We ran ωB97X-D3(BJ) on the reactant complex of the gas-phase protolysis MoI4 + CH3CH(CH3)OH → Mo(CH3CH(CH3)O)I3 + HI (triplet) and found that its r(Mo–I) of the scissile bond is 2.58 Å, its Mayer bond order for the molybdenum–iodine bond that undergoes cleavage in the reaction is 1.12, its r(H–O) of the scissile bond is 0.97 Å, its Mayer bond order for the hydrogen–oxygen bond that undergoes cleavage in the reaction is 0.93, its Mo-O bond distance (bond that forms during the reaction) is 2.25 Å and its Mayer bond order of the Mo–O bond formed in the reaction is 0.24.